DFT results

DFT-PBEsol run on cubic AlNiFeTa (F-43m, No. 216) finished: elastic stiffness coefficient c12 = 165.5 GPa, elastic stiffness coefficient c44 = 109.3 GPa, maximum site-projected spin moment = 0.765 μ_B, isotropic Poisson ratio (VRH) = 0.340, aggregate compressional wave velocity VP = 5.154 km/s, isotropic aggregate VS = 2.540 km/s
DFT-PBEsol run on Sn4AsSbBr2 (P2/m) finished: Hill-averaged shear modulus GH = 19.53 GPa, E_Hill = 50.68 GPa, isotropic Poisson ratio (VRH) = 0.297, aggregate compressional wave velocity VP = 3.375 km/s, isotropic aggregate VS = 1.812 km/s, θD from elastic constants = 196.1 K
rVV10 run on trigonal Mo2WO8 (P-3m1, No. 164) finished: volume per atom = 16 Å^3/atom
DFT (r2SCAN) run on monoclinic Ta4CN (C2/m, No. 12) finished: EPC constant λ = 0.465, electron mean free path λ (300 K) = 7.070 nm
DFT (LDA) run on cubic SnAg7 (Fm-3m, No. 225) finished: volume per atom = 17 Å^3/atom
DFT (r2SCAN) run on C15 Pd2Sr finished: EPC constant λ = 0.138, electron mean free path λ (300 K) = 23.25 nm
DFT (r2SCAN) run on tetragonal BeO (I4/m, No. 87), +1.5% isotropic strain within the (001) plane finished: E_strained − E_unstrained = 4.008 meV atom⁻¹, average in-plane stress (tensile positive) = 5.647 GPa
MACE-MPA-0+D3(BJ) (machine-learned potential) run on Sn3SSe5 (R3), +1.2% shear strain between [1-100] and [11-20] finished: lowest ω_opt(Γ) (< 0 if imaginary) = 59.74 cm^-1
rVV10 run on monoclinic ordered Sr0.5Ca0.5I2 (P2/m, No. 10), +1% isotropic strain within the (100) plane finished: volume per atom = 43 Å^3/atom
mTASK run on tetragonal Mn2OSe (I-42d, No. 122), same cell size and shape as Cd2OSe finished: maximum site-projected spin moment = 4.675 μ_B
DFT (r2SCAN) run on trigonal PdIrBaO6 (P312, No. 149), -1.6% isotropic strain within the (0001) plane finished: lowest ω_opt(Γ) (< 0 if imaginary) = 87.05 cm^-1
r2SCAN+D4 run on rhombohedral Ga2In5P7 (R3m, No. 160) finished: volume per atom = 24 Å^3/atom
PET-OMat-S (machine-learned potential) run on cubic OsVSb (F-43m, No. 216) finished: bulk elastic modulus = 142 GPa
r2SCAN+D3(BJ) run on hexagonal VSe2 (P63mc, No. 186) (remark: doubtful; without LO-TO splitting) finished: ω_max(Γ) = 324 cm^-1
DFT-PBEsol run on orthorhombic AlCu2 (Cmcm, No. 63) finished: DOS within ~0.2 eV of EF = 0.292 states/eV per atom, direction-averaged Drude plasma frequency = 7.809 eV, ρ0λ averaged over transport directions = 8.205 10⁻¹⁶ Ω m²
hybrid DFT (HSE06) run on monoclinic GaIn3P3As (Pm, No. 6), -2.25% isotropic strain within the (001) plane (remark: without LO-TO splitting) finished: ω_max(Γ) = 361 cm^-1
hybrid DFT (HSE06) run on rhombohedral LaNaTe2 (R-3m, No. 166) finished: calculated E_gap = 2.1 eV
BEEF-vdW run on Sc2CuGa3 (Pmm2) finished: DOS within ~0.4 eV of EF = 0.564 states/eV per atom
DFT-PBEsol run on monoclinic ordered LaSn0.25Ge0.75 (Cm, No. 8) finished: DOS within ~0.2 eV of EF = 0.855 states/eV per atom
SevenNet-0+D3(BJ) (machine-learned potential) run on scheelite-type VScO4, +1.5% biaxial strain in (001), no Poisson relaxation finished: E_strained − E_unstrained = 5.966 meV atom⁻¹, average in-plane stress (tensile positive) = 5.737 GPa
DFT (r2SCAN) run on hexagonal CuRbTe (P-6m2, No. 187) finished: ΔEf = -0.7 eV/atom
DFT-PBEsol run on orthorhombic W4TiTa3 (Cmmm, No. 65) finished: ΔEf = -0.1 eV/atom
evGW0@r2SCAN run on RbLi2BiBr3Cl3 (P1), +1% biaxial strain in the (100) plane, other dimensions held finished: calculated Eg (direct) = 6.069 eV
DFT-PBEsol run on rhombohedral TaK7O6 (R3, No. 146) finished: ΔEf = -1.7 eV/atom
rev-vdW-DF2 run on orthorhombic Ga2Ag3Ca (Cmmm, No. 65), -1% isotropic strain within the (001) plane finished: volume per atom = 20 Å^3/atom
DFT (r2SCAN) run on Ta2Mo3N5 (P-6m2) finished: crystal density = 11.52 g/cm3, average nearest-neighbor distance ⟨dNN⟩ = 2.190 angstrom, lattice parameter a = 2.901 angstrom, lattice constant c = 14.24 angstrom, average nearest-neighbor distance at the 6-coordinate Mo site = 2.198 angstrom
PET-OMat-S (machine-learned potential) run on tetragonal Ni5MnP (P4/mmm, No. 123) finished: volume per atom = 12 Å^3/atom
DFT (r2SCAN) run on orthorhombic Ca2PF (Pmmn, No. 59) finished: volume per atom = 21 Å^3/atom
DFT (r2SCAN) run on Ni2VSi3 (P-4m2) finished: DOS within ~0.4 eV of EF = 0.592 states/eV per atom, maximum zone-centre vibrational frequency of the computational cell = 389.9 cm^-1
HISS run on cubic GaPt3 (Pm-3m, No. 221), same cell size and shape as Pt3Sn finished: lowest ω_opt(Γ) (< 0 if imaginary) = 72.57 cm^-1
BEEF-vdW run on Ge2P2Te5 (P-3m1) finished: volume per atom = 28 Å^3/atom
DFT-PBEsol run on rhombohedral In2NiCo2 (R3m, No. 160) finished: ΔEf = 0.2 eV/atom